Simulation summary

r²SCAN+rVV10 gives a freestanding (10-10)-oriented α-Al2O3 (corundum structure, R-3c) film 12 cation layers thick (top and bottom surfaces each with 3 HCl added per 62 Å², Miller indices of the 4.8 × 4.8 × 13.0 Å cell) (remark: not checked against measurements) an average Bader charge on the cations of cation plane 1, counting inwards from the surface (mean of the two sides) of 2.48 e, an average Bader charge on the cations of cation plane 2, counting inwards from the surface (mean of the two sides) of 2.52 e, an average Bader charge on the cations of cation plane 3, counting inwards from the surface (mean of the two sides) of 2.52 e, an average Bader charge on the cations of cation plane 4, counting inwards from the surface (mean of the two sides) of 2.52 e, an average Bader charge on the cations of cation plane 5, counting inwards from the surface (mean of the two sides) of 2.52 e and an average Bader charge on the cations of cation plane 6, counting inwards from the surface (mean of the two sides) of 2.52 e. DFT (LDA) gives wurtzite AlN with 8.33% Mg and 4.17% Ta on the cation sublattice (zero pressure, one Al42Mg4Ta2N48 SQS) an ε_11^S (static, ⊥ c) of 8.46 and an ε_33^S (static) of 10.26. r²SCAN+rVV10 gives the reaction Sc (adatom) + Ga (top layer) → Sc (top layer) + Ga (adatom) (incorporation of an adatom) on clean GaN(11-20) (1.14 nm² cell) (remark: includes a rearrangement of the surface) an average Sc-surface bond length for an adsorbed Sc atom of 2.20 Å and an average bond length between Sc in the topmost layer and the host atoms of 2.04 Å. RPBE//rev-vdW-DF2 gives HCOOH(ads) → CHOH(ads) + O(ads) on Mo(110) at a Cl precoverage of 8.9 nm⁻² (slab area 1.12 × 10⁻¹⁴ cm² per cell) (remark: the layer rearranges into a higher form than its reference, and a lower one may exist; it binds differently on the clean surface) a coverage-induced shift of the transition-state energy from its clean-surface value, both relative to the gas phase of 1.98 eV. DD-r²SCAN predicts that As replacing O (As_O) in baddeleyite-type HfO2 (3-fold Hf-coordinated O site, mean distance 2.08 Å, total magnetic moment 0 μB for q = +3 and 1 μB for q = +2, metastable configuration for q = +3) (remark: it has rearranged away from the named sites; one charge is never the lowest (negative U)) has a mass-weighted lattice relaxation ΔQ between the +3 and +2 charge states of 5.77 amu^½ Å and a ΔR_max between charge states +3 and +2 of 0.51 Å. DFT-r2SCAN predicts that the (30-31) twin boundary in WC-type WC has a min. C-C interatomic distance, d_min of 1.49 Å, a minimum C–W separation of 2.11 Å and a min. W-W interatomic distance, d_min of 2.67 Å. DFT-r2SCAN predicts that diffusion of interstitial Ga in argutite (GeO2) (path: the lowest for long-range travel along one line, charge +3) (remark: a rival form or path lies close; not checked against measurements) has a migration volume ΔV_m = ∂E_m/∂P of -0.5 Å^3, a biaxial strain sensitivity of the activation energy for migration, (001) plane, tension positive of -81 meV/% and a strain sensitivity of the diffusion (migration) barrier, ∂E_m/∂ε, uniaxial stress along [100], tension positive of -21 meV/%. ωB97M-V/SMD//B3LYP-D4 gives the first intermediate in the aqueous cleavage of the Si-N bond of Si(OH)3-N(SiH3)2 (a cluster model of silicon nitride) by HF with H3PO4 (3 further explicit waters, etchant at 1 mol/L, its parts already together, associative path; at this point: adduct) a Si-N Wiberg bond order (bond to the leaving group) of 0.73, an IAO net charge q(Si) of the central atom of 1.86 e, a leaving-nitrogen IAO charge of -1.32 e and a Si-F WBO (newly formed bond) of 0.47.